DFT results

r2SCAN+rVV10 gives the reaction HfI4 → HfI3* + I* at a full inhibitor layer of aniline (bound by aniline → C6H6N* + ½ H2; 1.9 per nm²) on pristine Ru(0001) (in-plane cell area 1.57 nm²) (remark: an unconfirmed saddle; the inhibitors move aside, over an unknown barrier) a transition-state Bader charge of the reacting Ru atom of 0.01 e, a transition-state Bader charge of the reacting Hf atom of 1.88 e and a transition-state Bader charge of the reacting I atom of -0.28 e.